1. Si2H6* → 2 SiH3* on N(CH3)2-precovered Mo(110) (4.5 N(CH3)2/nm²), 1.12 nm² cell: harmonic transition-state theory on r2SCAN+rVV10//rev-vdW-DF2 (remark: the same calculation in rev-vdW-DF2 missed its lab check on clean surfaces' barriers; only an estimate, as no saddle converged) base-10 logarithm of the reaction probability per incident gas molecule at 300 °C, if not blocked by the layer -8.8
2. reaction Ru(C6H6)(chd)* → Ru(cyclo[CH2CHCHCHCHCH])(C6H6)* + H* on Ru(0001) precovered with 7.5 O per nm², 1.59 nm² cell, chd: 1,3-cyclohexadiene: harmonic transition-state theory on optB88-vdW//rev-vdW-DF2 (remark: the same calculation in rev-vdW-DF2 missed its lab check on clean surfaces' barriers; any barrier to entering the layer is left out; may be too fast, as any rise to the separated fragments isn't counted) base-10 logarithm of the reaction probability per incident gas molecule at 300 °C, if not blocked by the layer -1.8